First-principles data

| formula | space group | theory | ⟨d$_{NN}$⟩ (S site, 2-fold coordination) [Å] |
|---|---|---|---|
| CaH4S2Br2 | C2/m | hybrid DFT (HSE06) | 1.345 |
| TaNS | C2/m | hybrid DFT (HSE06) | 2.530 |